- Sr2Ag6Sn, (10-10) film, about 10 Å thick (on the ordered crystal's own axes), with Au for the outermost Ag: HSE06 calculated band gap 0.0 eV
- Nb4Ir4Ga2BiSb in I-4: HSE06 calculated band gap 1.0 eV
- HfSSe in C2/c, 2D sheet, 1 layer: rev-vdW-DF2 calculated band gap 0.8 eV
- HfNbSnS6 in P312, 2D sheet, 1 layer: PBEsol+DMFT calculated band gap 0.0 eV
- Ti2NbZn in I4/mmm: r2SCAN calculated band gap 0.0 eV
- TcP3 in Pnma, (010) surface, 4.6 Å film: HISS calculated band gap 1.0 eV
- Tc2P3, (100) slab, about 10 Å thick, with Sb for the outermost P: r2SCAN calculated band gap 0.0 eV
- TaPd2Zn in P4/mmm, (110) surface, 4.0 Å film: HSE06 calculated band gap 0.0 eV
- Ta4WC5, (100) slab, about 14 Å thick ({211} on the underlying cubic axes): HISS calculated band gap 0.0 eV
- La2TaNbO8 in Cm: DD-r²SCANH calculated band gap 5.1 eV
- Sc2ZrAl5 in I4/mmm: HSE06 calculated band gap 0.0 eV
- BaBi2O6 in Fddd, (010) surface, 4.0 Å film: HSEsol calculated band gap 3.0 eV [lab value: bulk BaBi2O6 (P-31m): optical gap 2.6 eV (diffuse reflectance)]
- YLuO3 in R-3, (0001) surface, 19.8 Å film: HSE06 calculated band gap 3.5 eV
- IrSi in P2_1/c, (010) surface, 15.9 Å film: HSE06 calculated band gap 0.0 eV
- Ni3Sn2 in R-3m, (10-11) surface, 17.6 Å film: PBEsol calculated band gap 0.0 eV
- Y5NiSe4 in I4/m: r2SCAN calculated band gap 0.0 eV